{"compound": "tin disulfide", "space_group": "R3̄m, No. 166", "method": "r²SCAN+rVV10", "bulk modulus [GPa]": 35, "expt.": "SnS2 (P-3m1): bulk modulus = 27.9 GPa"}
{"compound": "Be1 Mg1 P4 Sn2", "space_group": "I4̄, No. 82", "method": "r²SCANh", "electronic permittivity": 8.66, "lowest optical vibration at Γ [cm⁻¹]": 98, "highest vibration at Γ, with the longitudinal shift [cm⁻¹]": 539}
{"compound": "MgHg2", "space_group": "I4/mmm", "method": "the Boltzmann equation for a metal (on r²SCAN's electron-phonon coupling, with PBEsol's spin-orbit correction)", "mean free path of electrons at 300 K in r2SCAN, with any correction for spin-orbit coupling [nm]": 7.7, "phonon-limited resistivity at 300 K in r2SCAN, with any correction for spin-orbit coupling [μΩ cm]": 18.92, "resistivity at 300 K of a square wire 8 nm wide in r2SCAN, with any correction for spin-orbit coupling [μΩ cm]": 28.7, "Drude lifetime of the electrons at 300 K in r2SCAN, with any correction for spin-orbit coupling [fs]": 6.2, "ratio of the highest to the lowest resistivity by direction in r2SCAN, with any correction for spin-orbit coupling": 1.72, "phonon-limited resistivity at 300 K along the best direction in r2SCAN, with any correction for spin-orbit coupling [μΩ cm]": 16.29}
{"compound": "LiNiTiO4", "space_group": "Imma", "system": "temperature: 300", "method": "Boltzmann equation in r²SCAN+U", "mean width of the phonons, as a share of their frequency, in r2SCAN+U at 300 K [%]": 3.7, "share of the lattice thermal conductivity that is tunnelling between modes at 300 K by the Boltzmann equation in r2SCAN+U [%]": 9.10}
{"compound": "Dy4 S2 Zn1", "space_group": "Cmcm, No. 63", "method": "r2SCAN", "density [g/cm³]": 7.76, "energy above competing phases [meV/atom]": 9, "states at Fermi level [per eV per atom]": 0.63}
{"compound": "Ga2 O1 Y4", "space_group": "P2₁/m, No. 11", "method": "PBEsol", "volume [Å³/atom]": 24}
{"compound": "magnesium indium telluride", "space_group": "I4̄, No. 82", "method": "r2SCAN", "lattice thermal conductivity along a at 300 K by the Boltzmann equation in r2SCAN [W/(m K)]": 2.75, "lattice thermal conductivity along b at 300 K by the Boltzmann equation in r2SCAN [W/(m K)]": 2.75, "lattice thermal conductivity along c at 300 K by the Boltzmann equation in r2SCAN [W/(m K)]": 3.60, "free path beyond which half of the heat is carried at 300 K by the Boltzmann equation in r2SCAN [nm]": 74.2, "mean lattice thermal conductivity with one isotope of each element at 300 K by the Boltzmann equation in r2SCAN [W/(m K)]": 3.08, "share of the heat-carrying phonons' scattering that is by four-phonon collisions at 300 K by the Boltzmann equation in r2SCAN [%]": 11.5}
{"compound": "Li1 Na12 Tl6", "space_group": "R3̄, No. 148", "method": "r²SCAN+rVV10", "ratio of the second-greatest to the greatest of the three principal plasma energies": 1, "share of sunlight that a flat surface absorbs [%]": 34, "transmittance of daylight through a film 10 nm thick [%]": 33, "plasmonic quality −ε1/ε2 at 1064 nm": 0.29, "reflectance at 1064 nm [%]": 65, "contrast of the reflectance between polarisations at 1064 nm [points]": 8}
{"compound": "ZnIn2SnP4", "space_group": "I-42m", "method": "r²SCANh", "magnetic moment [μB/atom]": 0.0}
{"compound": "FeNi5", "space_group": "Cmmm", "method": "r2SCAN", "magnetic moment [μB/atom]": 1.1}
{"compound": "Hf1 Te4 (102)", "space_group": "P2₁/m, No. 11", "method": "r2SCAN", "surface energy [J/m2]": 0.1}
{"compound": "Ga2 S1 Si1", "space_group": "I4̄2d, No. 122", "method": "r²SCAN+rVV10", "lowest optical vibration at Γ [cm⁻¹]": 84, "highest vibration at Γ, with the longitudinal shift [cm⁻¹]": 421, "largest principal static permittivity": 14.6}